Computed values

| formula | case | method | WBI(Si–B_leaving) | intrinsic atomic orbital partial charge on the central silicon atom [e] | q_IAO(leaving B) [e] |
|---|---|---|---|---|---|
| intermediate in the aqueous cleavage of the Si-B bond of SiH2(OH)-BH3⁻ (a cluster model of boron-doped silicon) by acid hydrolysis with H3O⁺ | 3 further explicit waters, etchant at 1 mol/L, direct path with no adduct; at this point: with the bond whole | ωB97M-V/SMD//B3LYP-D4 | 0.36 | 1.25 | -0.34 |